Simulation summary

Calculations on Ru2O5 (Pbcm) with r2SCAN+DMFT at 600 K yield a minimum of the magnetic-ion character at the VBM and at the CBM (DMFT, 0 if gapless or if the gap is set by a wide band) of 0.00 %.
With PBEsol+DMFT at 600 K with a fixed double counting, we obtain for NiNb8Si2Te8 (I222) (double counting: fixed, bands: pbesol, kelvin: 600) a minimum of the magnetic-ion character at the VBM and at the CBM (DMFT, 0 if gapless or if the gap is set by a wide band) of 0.00 %.
With r2SCAN+DMFT at 600 K with a fixed double counting, we obtain for FeS2 (I-42d) (double counting: fixed, bands: r2scan, kelvin: 600) a minimum of the magnetic-ion character at the VBM and at the CBM (DMFT, 0 if gapless or if the gap is set by a wide band) of 0.00 %.
With PBEsol+DMFT at 600 K with no U on the anions and a fixed double counting, we obtain for Fe4GeP3 (Pm) (double counting: fixed, bands: pbesol, kelvin: 600) a minimum of the magnetic-ion character at the VBM and at the CBM (DMFT, 0 if gapless or if the gap is set by a wide band) of 0.00 %.